DFT results

Formula & Space group & Case & Method & Theoretical bandgap energy [eV] \\
\hline
CdNiLa$_2$O$_6$ & R$\bar{3}$ & ordering with R$\bar{3}$ symmetry, 57% of pairs unlike & PBE0 & 3.13 \\